Computed values

crystal, system, functional, remark, absolute IR intensity A per cell (E-field perpendicular to the surface) [km/mol]
Mo(110) with no preadsorbed species, "band of the antisymmetric Mo-O stretch of OH bonded to three Mo (one mode per cell) at the reacting site after the step H2O → OH* + H* (H2O dissociates at a bond to H), 1.1 nm² cell", r2SCAN+rVV10, not checked against measurements; the product may have lower forms, 0.1
amorphous HfO2 with 6.7 OH per nm², "band of the O-H stretch of hydrogen-bonded OH bonded to two Hf (the lower in wavenumber of 2 such; one mode per cell) at the reacting site after the step O-HfCl3* + H2O → O-HfCl2(OH)* + HCl (earlier: HfCl4 binds at O-H and loses Cl as HCl), 1.2 nm² cell", rev-vdW-DF2, "not checked against measurements; one small patch, and a learned potential made the glass; the product may have lower forms", 260
Q³ α-cristobalite SiO2(101) surface (4.9 SiOH nm⁻²), "band of the symmetric Ru-C stretch of CH bonded to two C and Ru (one mode per cell) at the reacting site before the step O-Ru(C5H5)* + H2O + H2O → O-Ru(OH)* + CpH + H2O (earlier: RuCp2 binds at O-H and loses Cp as CpH), 1.6 nm² cell", rev-vdW-DF2, "not checked against measurements; less sure, as it couples to atoms that were held", 7.9
bare α-Al2O3(0001), "band of the antisymmetric Al-O stretch of O bonded to three Al and Mo (the higher in wavenumber of 2 such; one mode per cell) at the reacting site after the step MoF6 → MoF5* + F*, 1.4 nm² cell", r2SCAN+rVV10, not checked against measurements; the product may have lower forms, 2.9
Si(001)-2×1 surface without adsorbates, "band of the rock of GeH3 bonded to Si (mixed with the motion of the slab's own bonds; 2 modes per cell) at the reacting site after the step GeH4(g) → GeH3* + H* (at the two atoms of one dimer (bare Si and bare Sn)), 2.4 nm² cell", r2SCAN+rVV10, not checked against measurements; the product may have lower forms, 1.9
GaN(10-10) surface with each top-layer Ga capped by one NH2 and each top-layer N by one H, "band of the scissor of NH2 bonded to Ga (one mode per cell) at the reacting site after the step N-H* + SiMe3(NMe2) → N-SiMe3* + HNMe2, 1.0 nm² cell", rev-vdW-DF2, not checked against measurements; the product may have lower forms, 2.2
"β-Si3N4(0001) (NH2: 6.0 nm⁻², NH: 6.0 nm⁻²)", "band of the N-H stretch of hydrogen-bonded NH2 bonded to Si (the lower in wavenumber of 2 such; one mode per cell) at the reacting site after the step N-HfCl(NH2)2* + NH3 → N-Hf(NH2)3* + HCl (earlier: HfCl4 binds at N-H and loses Cl as HCl, then NH3 replaces the grafted group's Cl with NH2, releasing HCl (twice)), 1.5 nm² cell", DFT-PBEsol, not checked against measurements; the product may have lower forms, 37
Ru(0001) with no preadsorbed species, "band of the in-plane vibration of H bonded to three Ru (the lower in wavenumber of 2 such; one mode per cell) at the reacting site after the step SiHMe3 → SiMe3* + H*, 1.0 nm² cell", r2SCAN+rVV10, not checked against measurements; the product may have lower forms, 0.3